First-principles data

At the r2SCAN+rVV10 with HSE06 band edges level, Hf on the Mo site in 2H-MoSe2 (P63/mmc, No. 194) shows a lowest stable net charge of -2 e.